DFT results

crystal	symmetry	system	method	remark	work function [eV]
CoMn2O6	-	neutral O-site vacancy (VO) (next to 1 Co and 2 Mn) in a sheet, cell size N_atoms = 27	GGA-PBEsol	not the ground state; doubtful	7.1
CuNb2Si2	Immm	(010) surface plane, 12.9 Å slab	HSE03	-	4.4
InAu3Sb2	I4/mmm	(110) surface plane, 11.2 Å slab	r2SCAN meta-GGA	-	4.7
WTa2Zr2C5	C2/m	(100) surface plane, 13.8 Å slab	HSE06 hybrid DFT	-	4.2
GaCo3	I4/mmm	(100) surface plane, 5.4 Å slab	HSE06 hybrid DFT	doubtful	4.2
BiTeSe4	P-1	ultrathin sheet, 3 ML	r2SCAN+D3(BJ)	-	5.8
SnCaBa	-	(001)-oriented film, approx. thickness 10 Å, Pd instead of the outermost Ba	HSE06 hybrid DFT	doubtful: this k-mesh is coarse for a metal	3.3
La3PdGe3	Imm2	(010) surface, 10.8 Å film	GGA-PBEsol	-	3.5
CrV8	I4/mmm	(101) surface plane, 11.1 Å slab	GGA-PBEsol	-	3.9
Sr4Ba5	I4/mmm	(100) surface plane, 7.2 Å slab	r2SCAN meta-GGA	-	2.4
GaNiPt	C2/m	(110) surface plane, 10.2 Å slab	GGA-PBEsol	-	5.0
Rh2Ta	I4_1/amd	(001) surface plane, 12.0 Å slab	r2SCAN meta-GGA	-	4.8
TcCl3	C2/m	sheet, 2 layers	r2SCAN+D3(BJ)	-	5.6
W3Nb2Ta	P4/mmm	(110) surface plane, 9.1 Å slab	GGA-PBEsol	-	4.7
Sn6InCu3Au2	P-3m1	(10-10) surface plane, 3.7 Å slab	HSE06 hybrid DFT	doubtful	4.5
ZnPt4Fe	P4/mmm	(110) surface plane, 7.7 Å slab	r2SCAN meta-GGA	-	5.1
WMo2Co2	I4mm	(110) surface, 4.4 Å film	GGA-PBEsol	-	4.9
Nb2W8Mo	C2/m	(001) surface, 20.5 Å film	HSE06 hybrid DFT	-	3.9
Mg2Y2Cu	Ibam	(100) surface, 12.7 Å film	GGA-PBEsol	-	3.0
Ti2Co	-	(001) film, about 10 Å thick ({100} on the underlying cubic axes)	PBEsol+SOC	-	4.2
Ga3AuSc4	P4/mmm	(110) surface plane, 4.7 Å slab	r2SCAN meta-GGA	-	3.8
SrNbO3	Pnma	(001) surface, 11.3 Å film	GGA-PBEsol	-	2.8
ZrNiGe	Pnma	(010) surface, 5.8 Å film	HSE06 hybrid DFT	-	4.3
InCu2Mg	Fm-3m	(110) surface plane, 6.6 Å slab	r2SCAN+SOC	-	4.4